Calculated properties

Ti_In (site 2 of 5) in In5GaAs2Sb4 (Cm) (1-in-15 replacement) was studied in r²SCAN, where its substitution energy E_sub equals 0.38 eV.
Within r²SCAN, Si_P (site 2 of 5) in In6P5As (Pm) (1-in-10 replacement) is found to have a substitution energy E_sub of 1.90 eV.